crystal, space group, method, result
CsYGeI6, P312, r2SCAN+rVV10, mean Bader charge (Cs) 0.84 e; mean Bader charge (Y) 1.98 e; mean Bader charge (Ge) 0.80 e; mean Bader charge (I) -0.60 e
orthorhombic BaLaAuSe3, Cmcm, r2SCAN+rVV10, mean Bader charge (Ba) 1.46 e; mean Bader charge (La) 1.83 e; mean Bader charge (Au) -0.23 e; mean Bader charge (Se) -1.02 e
tetragonal Li2Ti2Ir2GaSi, P-4m2, r²SCAN, mean Bader charge (Li) 0.83 e; mean Bader charge (Ti) 1.40 e; mean Bader charge (Ir) -2.20 e; mean Bader charge (Ga) -0.04 e; mean Bader charge (Si) -0.01 e
sulvanite-type copper tantalum telluride, -, r2SCAN+rVV10, mean Bader charge (Cu) 0.13 e; mean Bader charge (Ta) 1.38 e; mean Bader charge (Te) -0.44 e
tetragonal NaCuGa2Se4, I-4, r²SCAN, mean Bader charge (Na) 0.83 e; mean Bader charge (Cu) 0.45 e; mean Bader charge (Ga) 1.08 e; mean Bader charge (Se) -0.86 e
monoclinic C12H10Cl2N2, P21/c, r2SCAN+rVV10, mean Bader charge (C) 0.19 e; mean Bader charge (H) 0.09 e; mean Bader charge (N) -1.29 e; mean Bader charge (Cl) -0.31 e
monoclinic MgTiSiO5, Cc, r²SCAN, mean Bader charge (Mg) 1.78 e; mean Bader charge (Ti) 2.41 e; mean Bader charge (Si) 3.32 e; mean Bader charge (O) -1.50 e
SrLaCrO4, I4mm, r2SCAN+U, mean Bader charge (Sr) 1.58 e; mean Bader charge (La) 2.09 e; mean Bader charge (Cr) 1.84 e; mean Bader charge (O) -1.38 e
monoclinic Cs2Au2ThSe4, C2/m, r2SCAN+rVV10, mean Bader charge (Cs) 0.78 e; mean Bader charge (Au) -0.15 e; mean Bader charge (Th) 2.21 e; mean Bader charge (Se) -0.87 e
hexagonal NaSrPt6B2, P6/mmm, r²SCAN, mean Bader charge (Na) 0.81 e; mean Bader charge (Sr) 1.40 e; mean Bader charge (Pt) -0.50 e; mean Bader charge (B) 0.41 e
SrRh2GeAs, I4mm, r²SCAN, mean Bader charge (Sr) 1.41 e; mean Bader charge (Rh) -0.47 e; mean Bader charge (Ge) -0.02 e; mean Bader charge (As) -0.46 e
tetragonal Pr2WC2, P42/mnm, r²SCAN, mean Bader charge (Pr) 1.30 e; mean Bader charge (W) 0.90 e; mean Bader charge (C) -1.75 e
cubic SrLaAgZn, F-43m, r²SCAN, mean Bader charge (Sr) 1.26 e; mean Bader charge (La) 1.23 e; mean Bader charge (Ag) -1.35 e; mean Bader charge (Zn) -1.15 e
BaSr8Au4, C2/m, r²SCAN, mean Bader charge (Ba) 0.26 e; mean Bader charge (Sr) 1.04 e; mean Bader charge (Au) -2.15 e
monoclinic FeTi4S8, C2/m, r²SCAN, mean Bader charge (Fe) 1.07 e; mean Bader charge (Ti) 1.79 e; mean Bader charge (S) -1.03 e
rhombohedral Al2VO(BO3)2, R32, r2SCAN+U, mean Bader charge (Al) 2.58 e; mean Bader charge (V) 1.59 e; mean Bader charge (B) 2.43 e; mean Bader charge (O) -1.66 e